Calculated properties

When Cd2ZnCuSc3Si2 (space group Amm2) is calculated with WC (remark: doubtful: it includes the strain energy of another functional's geometry), the mixing energy relative to Sc3CuZn3Si2 and Sc3CuCd3Si2 in the P-62m structure is 3.542 meV atom⁻¹.